First-principles data

With r2SCAN meta-GGA, we obtain for SrZrCo2 [P4/mmm] a magnetic moment per atom of 0.4 Bohr magnetons per atom.
Calculations on RuLaBa2O6 [R-3] ([0001] axis strained uniaxially by +1%) with PET-OMat-S+D3(BJ) (machine-learned potential) (remark: not the ground state; without LO-TO splitting) yield a maximum zone-center phonon frequency (no LO-TO splitting) of 721 cm-1.
With DFT (PBEsol), we obtain for ThAg2K2S4 [C2/m] a lowest zone-center optical phonon frequency (negative if imaginary) of 61.94 cm-1, an orientationally averaged electronic relative permittivity εr,∞ of 5.655 and a n_avg (long-wavelength limit, mean over directions) of 2.378.
Calculations on Ba3P2O2Te6 [P-3m1] with MACE-MPA-0+D3(BJ) (machine-learned potential) yield a stiffness matrix element C44 of 9.11 GPa and a Poisson's ratio (Hill) of 0.414.
With PET-OMat-S (machine-learned potential), we obtain for ZnAgRbS2 [C2/c] (remark: without LO-TO splitting) a maximum zone-center phonon frequency (no LO-TO splitting) of 309 cm-1.
Calculations on NiZnK4Se4 [C2/m] with LAK yield a me* of 0.81 m0.
With mBJ, we obtain for Mg2Be2OTe3 [P-4m2] a direction-averaged hole mass mh (harmonic mean) of 0.522 m0.
With HSE06 hybrid DFT, we obtain for Lu2La4O9 [P3m1] a me* of 1.71 m0.
With HSE06 hybrid DFT, we obtain for Pt2Zr4CN [P-3m1] a bulk modulus K of 185 GPa.
With DFT (PBEsol), we obtain for InZn3Zr2 [Pmm2] a theoretical band gap Eg of 0.0 eV.
With DFT (PBEsol), we obtain for Rb2AuBr [R-3m] (remark: without LO-TO splitting) a maximum zone-center phonon frequency (no LO-TO splitting) of 89 cm-1.
Calculations on Co2YP2 [I4/mmm] ((100) in-plane biaxial strain of -2.4%) with SevenNet-l3i5 (machine-learned potential) yield a lowest zone-center optical phonon frequency (negative if imaginary) of 158.6 cm-1.
With r2SCAN meta-GGA, we obtain for Zn3Pd2Ti [P4mm] a heat of formation of -0.4 eV/atom.
With DFT-LDA, we obtain for ScBaLiAs2 [I-4m2] a mean atomic volume of 24 Å³ per atom.
Calculations on NaKS [P4/nmm] with HSE06 hybrid DFT yield a crystallographic density Dx of 1.849 g cm⁻³, an avg. NN distance rNN of 2.980 Å, a lattice parameter a of 4.922 Å, a cell length c of 6.978 Å and a mean bond length between the Na site and its 3 nearest neighbours of 2.895 Å.
With optB88-vdW, we obtain for Sc2In2AlN5 [R-3m] a heat of formation of -1.2 eV/atom.
With N12, we obtain for Hg3Cd3Se5Te [P3m1] ((10-10) in-plane biaxial strain of -0.5%) a strain energy of 0.363 meV per atom and an average in-plane normal stress (+ tensile, − compressive) of -0.302 GPa.
Calculations on FeB-type titanium monosilicide ((001) in-plane biaxial strain of -0.5%) with HSE06 hybrid DFT (remark: without LO-TO splitting) yield a maximum zone-center phonon frequency (no LO-TO splitting) of 480 cm-1.
With HSE06 hybrid DFT, we obtain for ErCsS2 [R-3m] a theoretical band gap Eg of 3.1 eV.
With DFT (PBEsol), we obtain for Ag4Ti3Zr [P4mm] (remark: doubtful) an EPC constant λ of 0.247.
Calculations on InCdIr4Sr4Si2 [I4mm] with r²SCAN+rVV10 yield a DOS near EF (about ±0.4 eV) of 0.376 states/eV per atom.
With WC, we obtain for pyrite-type SiN2 ((001) in-plane biaxial strain of +2.4%) a theoretical band gap Eg of 4.8 eV.
Calculations on Bi2PbS4 [R-3m] with r²SCAN+rVV10+SOC yield a heat of formation of -0.4 eV/atom.
Calculations on AlNbO4 (aluminum orthoniobate) [Cmmm] with DFT (PBEsol) yield a lowest zone-center optical phonon frequency (negative if imaginary) of -50.03 cm-1.